formula  space group  case  method  remark  result
MgHg3ZnTe5  Imm2  neutral Hg vacancy (site 1 of 3), 30-atom cell  GGA-PBEsol  -  calculated widest band gap in the vicinity of the Fermi level 0.242 eV; calculated electronic gap between occupied and empty levels 0.000 eV
trigonal indium gallium arsenide (InGa$_5$As$_6$)  P3m1  Ge$_{Ga}$ center (site 2 of 5), 1 out of 20  GGA-PBEsol  doubtful  net spin magnetic moment per cell 0.333 μ_B; highest spin moment of any atom 0.039 μ_B
monoclinic hafnium cobalt nickel silicide (Hf$_2$CoNi$_3$Si$_4$)  Cm  (010)-oriented surface, film thickness 5.6 Å  GGA-PBEsol  doubtful: the cell's symmetry or starting geometry may have kept it from a lower structure  electronic density of states at the Fermi level N(E$_F$) 0.799 states/eV per atom
Ni3AgZn4  Cmmm  (010) surface, 18.0 Å film  GGA-PBEsol  -  DOS near E$_F$ (about ±0.2 eV) 0.426 states/eV per atom
TiWO4  I-4m2  (100) surface, 3.9 Å film  r²SCAN  -  workfunction 4.0 eV
MoB4  Immm  (110) surface, 12.6 Å film  r²SCAN  -  DOS near E$_F$ (about ±0.2 eV) 0.201 states/eV per atom
tetragonal Al$_4$P$_2$AsSb  P$\bar{4}$2m  C$_{P}$ center, 1 out of 8  GGA-PBE  -  substitution energy E$_{sub}$ 2.3 eV
monoclinic Pb$_6$SeS$_5$(010) surface  C2/m  film thickness 12.8 Å  GGA-PBE  -  specific surface energy 0.3 J m-2
zinc bromide (ZnBr$_2$)  -  freestanding sheet  HSE  -  calculated energy band gap 4.7 eV
rhombohedral indium gallium zinc oxide (InGaZnO$_4$)  R3m  (11$\bar{2}$0)-oriented surface, film thickness 6.6 Å  TPSS  -  IP 6.3 eV
monoclinic Cd$_5$STe$_4$  Cm  -  GGA-PBEsol  -  lattice parameter along the a axis 7.760 Å; b 4.492 Å; c-axis lattice parameter 18.48 Å; crystallographic density D$_x$ 5.751 g cm⁻³; mean nearest-neighbour distance 2.713 Å; mean interatomic distance between sulfur and its 4 nearest neighbouring atoms 2.624 Å
PbSiGe2  P-4m2  Bi substituting for Ge, 1 in 16  DFT-LDA  doubtful: it includes the strain energy of another functional's geometry  substitution energy E$_{sub}$ 0.8 eV